According to r2SCAN+rVV10, a (100) slab of hafnium diantimonide (HfSb2) (space group P4/nmm) has a surface energy γ of 0.91 J m-2.